Compound; System; Theory; Minimum interatomic distance between O of the adsorbed molecule and H of the inhibitor layer [Å]; Δz of the precursor's Mo from the undisturbed layer's top heavy atom, positive above it [Å]; net Bader charge of the adsorbed molecule [e]
W(110) (clean surface); "dicarbonyl(methylcyclopentadienyl)(nitrosyl)molybdenum adsorbed on a full inhibitor layer of acetic acid (bound by AcOH → C2H3O2* + ½ H2; 7.4 per nm²), less one molecule per cell,, cell footprint 1.48 nm²"; r2SCAN+rVV10; 2.56; 4.0; -0.13